Calculated properties

Task: estimate the r2SCAN+rVV10 result for a C atom (in CH3O; bonded to 3 H and O) of reacted SiMe3(OMe) (split into C3H9Si (on Si and Ti) and CH3O (on Ti)) on clean C54-TiSi2(001) (θ = 0.64 nm⁻²) (remark: the thin slab distorts; the surface is metastable, as it has a lower form; other products may be lower).
Answer: r(C-H) 1.10 angstrom, r(C-O) 1.39 angstrom and height above the topmost non-hydrogen atom of the adsorbate-free surface 3.1 angstrom

Q: What does HSE06 give for F_O in amorphous In-Zn oxide (In:Zn = 1:2) (O site with Zn–O = 1.88 Å and In–O = 2.03, 2.05 Å before defect formation) (remark: a learned potential made the glass; not checked against measurements; one site in one model)?
A: The Fermi level, counted upwards from the conduction band minimum, at which the ion takes two electrons and parts into a neutral O vacancy and a distant ion (charge +1) is 0.38 eV.